1. interstitial O near the interface of amorphous HfO2 on amorphous InGaZn4O7, 2.8 Å into the amorphous InGaZn4O7 from interface 1, bonded to 1 In + 1 O + 1 Zn at charge +1, bonded to 1 Ga + 3 Zn at charge -2: HSE (remark: one site in one model; the glass itself may hold the carrier; this method missed its lab check) (+1/0) charge transition level above the a-InGaZn4O7 VBM 0.83 eV, E_c − E(+1/0), amorphous InGaZn4O7 1.65 eV, (+1/0) charge transition level above the a-HfO2 VBM 0.52 eV, E_c − E(+1/0), amorphous HfO2 5.03 eV
2. oxygen-vacancy–nitrogen complex near the interface of an amorphous Al2O3 film on amorphous InGaZn4O7, 0.2 Å deep in a-InGaZn4O7, measured from interface 2: HISS (remark: one site in one model; a metastable level in HSE06; the same calculation in HSE06 missed its lab check) (+1/0) charge transition level above the a-InGaZn4O7 VBM 1.44 eV, (0/-1) charge transition level above the a-InGaZn4O7 VBM 2.35 eV